[DFT-PBEsol] RbSO4F (space group P-1), O-site N (N_O) (site 4 of 4), 1/16 substitution: cell spin magnetic moment = 1 Bohr magnetons, maximum atom-resolved spin moment = 0.456 Bohr magnetons
[r2SCAN+D3(BJ)] ordered Cd0.5Hg0.5Te (space group P3121), neutral Cu interstitial defect (Cu_i), 36-atom supercell, elemental reference states: ΔE_f = 1.22 eV
[MACE-MPA-0 (machine-learned potential)] BaSnZnSb2 (space group Cmc21): enthalpy of formation = -0.44 eV atom⁻¹
[DFT-HSE06] rhombohedral perovskite barium cerium oxide (11-20) surface, 9.4 Å thick film: valence band maximum below the vacuum level = 5.93 eV
[DFT-HSE06] Pd6AuZn2 (010) surface (space group Fmmm), 10.9 Å thick film (remark: doubtful: it includes the strain energy of another functional's geometry): E_surf = 1.42 J/m^2
[DFT-r2SCAN] SnGe4Si (space group I-4m2), (100) surface, 6.1 Å film, hydrogen-capped: computed smallest direct gap = 1.314 eV
[DFT-HSE06] Pt2BiSbAs2 (space group P21): electronic density of states near the Fermi level (within about 0.4 eV) = 0.101 states/eV per atom
[PBEsol+SOC] ScCr2Ga4 (101) surface (space group I4/mmm), 3.9 Å thick film (remark: doubtful: it includes the strain energy of another functional's geometry): E_surf = 1.44 J/m^2
[MACE-MPA-0 (machine-learned potential)] ZrZn3 (space group Pm-3m), neutral Zn vacancy, 32-atom cell, Zr-rich: ΔE_f = 1.33 eV
[vdW-DF2] Fe2ZnAl (100) surface (space group I-4m2), 3.6 Å thick film: work function Φ = 3.60 eV
[DFT-PBEsol] Sc5Fe2Cu (space group Fmmm), neutral Sc vacancy (5-fold site), 32-atom cell, from the pure elements (remark: doubtful: the cells may be in different spin or electronic states, so their differences needn't come from the stated change): ΔE_f = 2.20 eV
[DFT-r2SCAN] FeCo4Ge (space group C2/m): net magnetic moment μ = 1.45 μB per atom
[DFT-HSE06] Nb2Fe (space group I4/mcm), Fe-site Co (Co_Fe), 1/8 substitution: electronic density of states near the Fermi level (within about 0.4 eV) = 0.711 states/eV per atom
[DFT-HSE06] MgSn2 (space group R32), neutral vacancy on the Sn sublattice (V_Sn) (next to 6 Mg and 6 Sn), 24-site supercell (remark: doubtful): electronic density of states near the Fermi level (within about 0.4 eV) = 0.429 states/eV per atom
[DFT-HSE06] BaAgF5 (space group P-1), neutral vacancy on the F sublattice (V_F) (site 2 of 5), 28-atom supercell, elemental reference states (remark: doubtful: it includes the strain energy of another functional's geometry): ΔE_f = 1.63 eV
[DFT-PBEsol] Mg24CSe23 (space group R3): maximum atom-resolved spin moment = 1.078 Bohr magnetons